When ordered LaGa0.75Al0.25 in Pmm2, no. 25 is calculated with DFT (PBEsol), the calculated band gap is 0.00 eV.